PBEsol predicts that CuInCl4 (I-4, #82) has an elastic constant C13 of 6.58 GPa, an elastic constant C33 of 16.85 GPa and an elastic constant C44 of 7.52 GPa.

PBEsol gives KHBr2 (I4/mcm, #140) an elastic constant C44 of 5.32 GPa, a Poisson's ratio (Hill) of 0.268, a polycrystalline P-wave velocity of 2.729 km/s, a polycrystalline shear wave velocity of 1.535 km/s and a θD from elastic constants of 169.2 K.

rev-vdW-DF2+U gives a (110)-cut slab of K2NiO2 (about 11 Å thick) a net spin moment of 0.40 μ_B/atom.

HISS predicts that alpha-BaCu2Se2(001) (10.6 Å film) has an IP of 3.67 eV.

HSE06 gives the neutral point defect Vac_La in La2Ir3RhGe4 (P-4m2, #115) (30-atom cell) a DOS near EF (about ±0.4 eV) of 0.423 states/eV per atom.

PET-OMAD-S (machine-learned potential) gives PtPd2Al (I4/mcm, #140) (remark: without LO-TO splitting) a top zone-centre optical mode of 288 cm⁻¹.

r2SCAN gives Ag4Al3 (Cm, #8) a cell volume per atom of 16.6 Å³/atom.

MACE-MPA-0 (machine-learned potential) gives the (10-10) surface of Y3PtGa3Sn2 (P-62m) (18.8 Å film) a specific surface energy of 0.84 J/m^2.

r2SCAN gives CoAlGe (P4/nmm, #129) a DOS near EF (about ±0.4 eV) of 0.361 states/eV per atom, a DOS spin polarization near EF of 18.09 % and a maximum local spin moment of 0.662 Bohr magnetons.

r2SCAN gives the point defect Au_Pt in VRuFePt (Pmmm, #47) (1 in 8) (remark: doubtful) a ΔE_sub of 0.94 eV.

HSE12s predicts that a (10-10)-cut slab of Ta2W9Mo (about 8 Å thick ({211} on the underlying cubic axes), with Re for the outermost W) has a calculated energy gap of 0.00 eV.

optB88-vdW gives TiRuGe (Pnma) a DOS near EF (about ±0.4 eV) of 0.594 states/eV per atom.

PBEsol predicts that Co substituting for Cr (12-fold site) in Cr (Pm-3n) (1 in 32) has a ΔE_sub of -0.19 eV.

HSE06 gives perovskite strontium hafnium sulfide(100) (Pnma, #62) (14.1 Å film) an electron affinity (EA) of 4.08 eV.

HSE06 gives TaNbW2 (F-43m, #216) a Poisson's ratio (Hill) of 0.389.

PBEsol+DMFT gives Mn7As3P (Amm2, #38) a calculated energy gap of 0.00 eV.

PBEsol predicts that LiNbOsSn (F-43m, #216) has a calculated max. energy gap near EF of 0.296 eV and a calculated occupied-unoccupied gap of 0.296 eV.

WC gives B2 IrAl (Pm-3m, #221) a DOS near EF (about ±0.4 eV) of 0.382 states/eV per atom.

LDA gives CdZn3Se2Te2 (P3m1, #156) (remark: doubtful: it includes the strain energy of another functional's geometry) an E_f of -0.45 eV per atom.

rVV10 predicts that an atomically thin sheet of Sc2CF2 (P-3m1, #164) (1 layer) has an electron affinity (EA) of 4.09 eV.

PBEsol predicts that Cs2KRbTe2Se4 (Cm) has an E_f of -0.84 eV per atom.

LDA predicts that Hf4InC2As(11-20) (P-6m2, #187) (5.0 Å film) has a work function φ of 4.10 eV.

PBEsol gives UCuGa(11-20) (P63/mmc, #194) (4.6 Å film) a mean nearest-neighbor separation of 2.675 Å, a film thickness t from the outermost nuclear positions of 2.441 Å and a shortest interatomic contact of 2.627 Å.

PBEsol predicts that the neutral point defect Vac_O (site 3 of 4) in Rb4CuSi2O7 (P-1, #2) (28-atom cell, from the pure elements) has a formation energy E_f of 5.38 eV.

r²SCAN+D3(BJ)-ATM predicts that the point defect Sb_Se in Cu3AsSe4 (P-43m, #215) (1 in 16) (remark: doubtful: it includes the strain energy of another functional's geometry) has a ΔE_sub of 0.97 eV.

PBEsol predicts that Ba2MgZn3Si4 (P-4m2, #115) has a DOS near EF (about ±0.4 eV) of 0.243 states/eV per atom.

HISS predicts that a sheet of Ga8Te3Se5 (Cm) (1 layer) (remark: doubtful) has an IP of 6.30 eV.

PBEsol gives a (11-20)-cut slab of In2AuCoSb2 (about 9 Å thick (on the ordered crystal's own axes), with Ag for the outermost In) a mean nearest-neighbor separation of 2.582 Å, a thickness t measured between outermost atomic centres of 6.952 Å and a nearest-neighbour distance from a substitution site to the rest of the slab of 2.659 Å.

r2SCAN gives ZrTaW2C4 (P-1, #2) a cell length a of 3.149 Å, a cell parameter along the b axis of 5.447 Å, a lattice parameter c of 5.521 Å, a mass per unit volume of 12.78 g/cm3, a mean nearest-neighbor separation of 2.180 Å and an average nearest-neighbor distance around Zr (CN = 6) of 2.290 Å.

MACE-MPA-0 (machine-learned potential) predicts that the point defect Cd_Nb in cubic perovskite BaNbO3 (1 in 8) has a ΔE_sub of 2.58 eV.

BLYP+D3 gives the neutral point defect P_i in aluminum thiophosphate (C2/m, #12) (48-atom cell, from the pure elements) (remark: doubtful: it includes the strain energy of another functional's geometry) a formation energy E_f of 2.71 eV.

HSE06 predicts that potassium hexafluoroarsenate(001) (C2/m, #12) (16.8 Å film) has a specific surface energy of 0.05 J/m^2.